Within rSCAN, Cs2MnCl4Br2 (space group I4/mmm) is found to have an electron band mass of 1.05 m₀.

monoclinic InAl3As3N (space group #6) was studied in PET-MAD-S 1.6 (machine-learned potential), where its frequency of the lowest Γ-point optical mode (negative values denote imaginary frequencies) equals 21.83 1/cm.

Within PBEsol, rhombohedral V2Pd2C (space group #166) is found to have a volume of 12.1 Å³/atom.

Within Stillinger-Weber (force field), rhombohedral Cd5SSe3Te (space group #160) (+2.4% uniaxial deformation along [11-20]) is found to have a frequency of the lowest Γ-point optical mode (negative values denote imaginary frequencies) of 37.78 1/cm.

Within HISS, tetragonal LaHfRh2 (space group #123) is found to have a volume of 19.7 Å³/atom.

Within r2SCAN, tetragonal Ti2Ni (space group #139) (ε_biax = -1.2% in the (001) plane) is found to have a frequency of the lowest Γ-point optical mode (negative values denote imaginary frequencies) of 178.9 1/cm.

Within SevenNet-l3i5 (machine-learned potential), tetragonal Cu2Co2PtNi (space group #123) (ε_biax = -0.5% in the (001) plane) (remark: without LO-TO splitting) is found to have a highest Γ-point phonon frequency of 305 1/cm.

rhombohedral Al7As2Sb5 (space group #160) (+2% axial strain along [11-20] at fixed cross-section) was studied in r2SCAN, where its E_strained − E_unstrained equals 3.696 meV per atom and its uniaxial stress (tension positive) equals 2.114 GPa.

Within PBEsol, CaAgCuSi2 (space group I-4m2) is found to have a frequency of the lowest Γ-point optical mode (negative values denote imaginary frequencies) of 105.8 1/cm.

La2Ti2GeO9 (space group C2/m) was studied in HSE06, where its mean interatomic distance between germanium and its 4 nearest neighbouring atoms equals 1.738 Å.

Within PBEsol, monoclinic Cs3RbLi2P2 (space group #6) (+1.5% uniaxial deformation along [100]) (remark: doubtful) is found to have an ε∞ (isotropic average) of 6.466 and a polarization-averaged long-wavelength refractive index of 2.543.

Within GLLB-SC, orthorhombic InGaAl2N4 (space group #38) is found to have a calculated band-gap energy of 2.95 eV.

Within r2SCAN, orthorhombic Sn2Pb2S3Se (space group #47) (remark: doubtful: the cell and its end members may not have kept one structure) is found to have a ΔH_mix relative to Pb4S3Se (Pmmm) and Sn4S3Se (Pmmm) of 11.42 meV per atom.

Within PET-OMat-S (machine-learned potential), trigonal NaRbZnS2 (space group #156) is found to have a volume of 27.0 Å³/atom.

Within rVV10, In3GaS4 (space group R3m) (on the lattice of In3GaSe4) is found to have a frequency of the lowest Γ-point optical mode (negative values denote imaginary frequencies) of 12.92 1/cm.

Within r2SCAN, monoclinic GaSc2In2N5 (space group #12) (remark: without LO-TO splitting) is found to have a highest Γ-point phonon frequency of 620 1/cm.